Calculated properties

At the r²SCAN+SOC level, Y3PtGa3Sn2 (P31m) shows a density of states within about 0.4 eV of the Fermi level of 0.443 states/eV per atom.
At the r²SCAN level, a V(Nb)[0] center (site 1 of 2) in monoclinic NbTiN₂ (P2/m, no. 10) (24-atom cell) shows a density of states within about 0.4 eV of the Fermi level of 0.362 states/eV per atom.
At the r²SCAN level, a N(S) center (site 5 of 5) in monoclinic Zr₄S₅SeTe₂ (Pm, no. 6) (1 in 15) shows a density of states within about 0.4 eV of the Fermi level of 0.133 states/eV per atom.
According to r²SCAN, Pd substituting for Ag in Sc5Co2Ag (Fmmm) (1 in 4) has a density of states within about 0.4 eV of the Fermi level of 0.935 states/eV per atom.
At the optB88-vdW level, hexagonal Ga₃MnY₂ (P6₃/mmc, no. 194) shows a density of states within about 0.4 eV of the Fermi level of 0.752 states/eV per atom, a spin polarisation near the Fermi level of -13.02 % and a largest spin moment on one atom of 3.213 μB.
According to PBEsol, a V(Pt)[0] center (6-fold site) in trigonal AlPtTh (P31m, no. 157) (54-atom cell) has a density of states within about 0.4 eV of the Fermi level of 0.594 states/eV per atom.
At the HSE06 level, a Sn(Ir)[0] center in tetragonal Sn₄Ir₄Sr₃ (I-42m, no. 121) (33-atom cell) shows a density of states within about 0.4 eV of the Fermi level of 0.249 states/eV per atom.
According to PBEsol, Cd5SSe4 (I4/m) has a density of states within about 0.4 eV of the Fermi level of 0.308 states/eV per atom.